{"formula": "AuAgHg2", "sg": "#225", "xc": "DFT (PBE)", "remark": "doubtful", "mean Fermi speed [10⁵ m/s]": 11.05}
{"formula": "MoAg", "sg": "#221", "xc": "DFT (PBE)", "remark": "doubtful", "mean Fermi speed [10⁵ m/s]": 4.106}
{"formula": "CuAlO2", "sg": "#123", "xc": "DFT-LDA", "mean Fermi speed [10⁵ m/s]": 1.821}
{"formula": "L12 Fe3Ni", "case": "biaxially strained by -3.6% in the (111) plane", "xc": "DFT (PBEsol)", "remark": "doubtful", "mean Fermi speed [10⁵ m/s]": 2.428, "E_strained − E_unstrained [meV atom⁻¹]": 42.29}
{"formula": "MoVN2", "sg": "#123", "case": "pressurized to 20 GPa", "xc": "DFT (PBEsol)", "mean Fermi speed [10⁵ m/s]": 4.747}
{"formula": "InTaO2", "sg": "#166", "case": "pressurized to 15 GPa", "xc": "DFT (PBEsol)", "remark": "doubtful", "mean Fermi speed [10⁵ m/s]": 6.869}
{"formula": "NbAlN2", "sg": "P-3m1", "xc": "DFT (PBE)", "remark": "doubtful", "mean Fermi speed [10⁵ m/s]": 4.395}
{"formula": "α-NiS", "case": "biaxially strained by +1.2% in the (11-20) plane", "xc": "DFT (PBE)", "remark": "doubtful", "mean Fermi speed [10⁵ m/s]": 3.388}
{"formula": "hcp La", "sg": "P63/mmc", "xc": "r2SCAN+rVV10", "remark": "doubtful", "mean Fermi speed [10⁵ m/s]": 3.140}
{"formula": "Ru3Ir", "sg": "#25", "xc": "LAK", "remark": "doubtful", "mean Fermi speed [10⁵ m/s]": 5.332}
{"formula": "ordered Rb0.5Li0.5Au", "sg": "#123", "case": "pressurized to 8 GPa", "xc": "BLYP", "remark": "doubtful", "mean Fermi speed [10⁵ m/s]": 6.106}
{"formula": "CoCuSnBi", "sg": "#156", "case": "in the AuCuSnBi lattice", "xc": "rSCAN", "remark": "doubtful", "mean Fermi speed [10⁵ m/s]": 5.039}